DFT results

BaZrN2 (space group No. 129)
functional: r²SCAN+rVV10
bulk modulus: 111 GPa

platinum(111) [Fm-3m] on LiPd(0001) [P-6m2]
functional: r²SCAN+rVV10
work of separation: 4.10 J/m²
shortest distance across: 2.59 Å
contact potential: 2.10 eV

ditungsten carbide (101) [Pbcn] on lead zirconate (011) [Pbam]
functional: r²SCAN+rVV10
remark: this method failed a lab check: work of separation
work of separation: 2.58 J/m²

chromium(100) [Im-3m] on ditantalum boride (211) [I4/mcm], coincidence cell 2
functional: r²SCAN+rVV10
work of separation: 3.54 J/m²
shortest distance across: 2.26 Å
contact potential: -0.763 eV

Immm LiC(101) on 4H SiC(10-10)
functional: r²SCAN+rVV10 with HSE06 band edges
valence offset (film less substrate): -2.07 eV
conduction offset (film less substrate): -0.564 eV

P63mc InN(0001)A on R-3m BaNiF6(11-20)
functional: r²SCAN+rVV10
work of separation: 1.33 J/m²
shortest distance across: 2.12 Å

cobalt monosilicide (100) [P2_13] on lithium bromide (100) [Fm-3m]
functional: r²SCAN+rVV10
remark: this method failed a lab check: work of separation
work of separation: 0.439 J/m²

nickel(II) sulfide (02-21) [R3m]/germanium monosulfide (100) [Pnma] interface
functional: r²SCAN+rVV10 with HSE06 band edges
remark: this method failed a lab check: a barrier's change between two metals on one substrate
electron barrier: 0.969 eV
hole barrier: 0.719 eV

scandium trialuminide (110) [Pm-3m]/indium(III) selenide (10-10) [P6_1] interface
functional: r²SCAN+rVV10 with HSE06 band edges
remark: this method failed a lab check: a barrier's change between two metals on one substrate
electron barrier: 0.187 eV
hole barrier: 1.68 eV

aluminum(111) [Fm-3m] on zinc fluoride (101) [P4_2/mnm]
functional: r²SCAN+rVV10
shortest distance across: 1.83 Å
interface dipole: -1.02 eV

monolayer SnSb2Te4 stacked on monolayer antimony telluride
functional: r²SCAN+rVV10 with HSE06 band edges
electron barrier from the lower sheet into the upper: 0.0221 eV

I4/mcm Hf2Ge(211) on R-3m RbYS2(0001)
functional: r²SCAN+rVV10 with HSE06 band edges
remark: this method failed a lab check: a barrier's change between two metals on one substrate
electron barrier: 2.90 eV
hole barrier: 0.320 eV